According to r2SCAN, Mg2Ru2Si [P4/mbm] has a net spin moment of 0.0 μ_B/atom. According to r²SCAN+rVV10, Cr4SnTe8 [R-3m] has a net spin moment of 0.8 μ_B/atom. According to r2SCAN, Ni7Pt5 [P2] has a net spin moment of 0.6 μ_B/atom. At the r²SCAN+U level, MgCr2O2(PO4)2 [Fddd] shows a net spin moment of 0.3 μ_B/atom. According to r²SCAN+U, MnHf(AsO4)2 [I-4m2] has a net spin moment of 0.0 μ_B/atom. At the r2SCAN level, MnFeGe [Pmmn] shows a net spin moment of 0.0 μ_B/atom. At the r²SCAN+U level, NaMnMoF6 [P-31c] shows a net spin moment of 0.9 μ_B/atom. At the r2SCAN level, La3CuAl2O9 [P-3m1] shows a net spin moment of 0.0 μ_B/atom. According to r2SCAN, ZrFe2P2 [P-3m1] has a net spin moment of 0.0 μ_B/atom. At the r²SCAN+rVV10 level, C4H6EuN3O7 [P3221] shows a net spin moment of 0.1 μ_B/atom. According to r²SCAN+rVV10, UHSeBr [R3m] has a net spin moment of 0.5 μ_B/atom. According to r2SCAN, Fe2Ni8Ir [C2/m] has a net spin moment of 1.1 μ_B/atom. At the r2SCAN level, Sr2Ca2Zn [I4/mmm] shows a net spin moment of 0.0 μ_B/atom. According to r²SCAN+U, Cs2KWF6 [R-3m] has a net spin moment of 0.3 μ_B/atom. According to r2SCAN, Co2Cu [P-3m1] has a net spin moment of 1.2 μ_B/atom. At the r2SCAN level, ScHf2Ge2 [P4/mbm] shows a net spin moment of 0.1 μ_B/atom. According to r²SCAN+rVV10, Tl5PaTe4 [C2/m] has a net spin moment of 0.0 μ_B/atom. At the r²SCAN+U+rVV10 level, CuSO4 [Pban] shows a net spin moment of 0.0 μ_B/atom. According to r2SCAN, La4PdAg3 [Pmm2] has a net spin moment of 0.1 μ_B/atom. At the r2SCAN level, Ti2FeNiPd2Al2 [P-4m2] shows a net spin moment of 0.0 μ_B/atom. According to r²SCAN+U+rVV10, Cs3Cr2Cl9 [P63/mmc] has a net spin moment of 0.0 μ_B/atom. At the r2SCAN level, V6PdAl [Pm-3] shows a net spin moment of 0.0 μ_B/atom. At the r2SCAN level, HfNbNi2Si4 [P4mm] shows a net spin moment of 0.2 μ_B/atom. At the r²SCAN+U level, U2Np3O10 [P-1] shows a net spin moment of 0.9 μ_B/atom.